Calculated properties

[DFT-r2SCAN] Sn3GeO8 (C2/c), (221) surface: surface formation energy = 1.46 J m-2
[DFT-PBEsol] Hf₃Ir₂CuInSb₂(031) surface (Imm2) (remark: may be polar): surface formation energy = 1.75 J m-2
[DFT-r2SCAN] Cd₁₁Zn₄InPTe₁₅(001) surface (Cm): surface formation energy = 0.28 J m-2
[DFT-r2SCAN] ScCrTa2O8 (Imm2), (100) surface: surface formation energy = 1.11 J m-2
[r2SCAN+D4] GaTe3 (P-3m1), (01-12) surface (remark: perhaps lowered by a distortion): surface formation energy = 0.19 J m-2
[DFT-r2SCAN] LuRhO₃ perovskite(110) surface: surface formation energy = 2.07 J m-2
[r2SCAN+rVV10] LiSr₂CuAs₂(101̄1) surface (P6̄m2): surface formation energy = 0.91 J m-2
[r2SCAN+rVV10] Rb₂ZnO₂(101) surface (Ibam): surface formation energy = 0.55 J m-2